| formula | space group | case | method | remark | thermopower at 900 K for a doping level of 1e+18 cm⁻³ [μV/K] | thermopower at 900 K for a doping level of 1e+19 cm⁻³ [μV/K] | thermopower at 900 K for a doping level of 1e+20 cm⁻³ [μV/K] | thermopower at 900 K for a doping level of 1e+21 cm⁻³ [μV/K] |
|---|---|---|---|---|---|---|---|---|
| F4HKOTe | #4 | holes | r2SCAN with spin–orbit coupling | The holes are so heavy that they may hop rather than move in bands, which the calculation assumes | 849 | 651 | 452 | 250 |
| Bi3LaS6 | #11 | electrons | r2SCAN with spin–orbit coupling | The undoped crystal's own electrons and holes change the coefficient by 10 μV/K or more up to 10¹⁸ per cm³ at 900 K, and the second set's often at heavier doping and lower temperature too. Those values hang on the gap, and on giving electrons and holes the same relaxation time. r2SCAN usually makes a gap too narrow. HSE06 gives these bands a gap of 1.32 eV | -482 | -431 | -237 | -53 |
| InO9V3 | #15 | holes | r2SCAN with spin–orbit coupling | The holes are so heavy that they may hop rather than move in bands, which the calculation assumes | 853 | 655 | 457 | 261 |
| BaAl2Si2 | I4/mmm | holes | r2SCAN with spin–orbit coupling | The undoped crystal's own electrons and holes change the coefficient by 10 μV/K or more up to 10²¹ per cm³ at 300 K, up to 10²¹ at 600 K and up to 10²¹ at 900 K, and the second set's often at heavier doping and lower temperature too. Those values hang on the overlap, and on giving electrons and holes the same relaxation time. r2SCAN can close a real gap. HSE06 gives these bands no gap | 3 | 3 | 3 | 6 |
| PtOF2 | Pca21 | electrons | r2SCAN with spin–orbit coupling | The undoped crystal's own electrons and holes change the coefficient by 10 μV/K or more up to 10¹⁸ per cm³ at 600 K and up to 10¹⁹ at 900 K, and the second set's often at heavier doping and lower temperature too. Those values hang on the gap, and on giving electrons and holes the same relaxation time. r2SCAN usually makes a gap too narrow. HSE06 gives these bands a gap of 2.24 eV | -401 | -494 | -355 | -179 |
| MgHgSe2 | R3m | holes | r2SCAN with spin–orbit coupling | The undoped crystal's own electrons and holes change the coefficient by 10 μV/K or more up to 10¹⁸ per cm³ at 600 K and up to 10¹⁹ at 900 K, and the second set's often at heavier doping and lower temperature too. Those values, of which some even have their sign reversed, hang on the gap, and on giving electrons and holes the same relaxation time. r2SCAN usually makes a gap too narrow. HSE06 gives these bands a gap of 1.00 eV | -56 | 447 | 288 | 126 |
| Nb2Co2GaBi | I-42d | electrons | r2SCAN with spin–orbit coupling | The undoped crystal's own electrons and holes change the coefficient by 10 μV/K or more up to 10¹⁹ per cm³ at 900 K, and the second set's often at heavier doping and lower temperature too. Those values hang on the gap, and on giving electrons and holes the same relaxation time. HSE06 gives these bands a gap of 1.25 eV | -402 | -587 | -402 | -210 |
| CaIn2P2 | #194 | electrons | r2SCAN with spin–orbit coupling | The undoped crystal's own electrons and holes change the coefficient by 10 μV/K or more up to 10¹⁸ per cm³ at 900 K, and the second set's often at heavier doping and lower temperature too. Those values hang on the gap, and on giving electrons and holes the same relaxation time. r2SCAN usually makes a gap too narrow. HSE06 gives these bands a gap of 1.12 eV | -528 | -435 | -256 | -127 |